Simulation summary

formula & space group & theory & Tb 5d partial density of states at the Fermi level per eV per Tb atom & Co 3d partial density of states at the Fermi level per eV per Co atom & Ga 4s partial density of states at the Fermi level per eV per Ga atom & Ga 4p partial density of states at the Fermi level per eV per Ga atom \\
\hline
Tb₃Co₃Ga & No. 63 & DFT-r2SCAN & 0.46 & 0.48 & 0.021 & 0.45 \\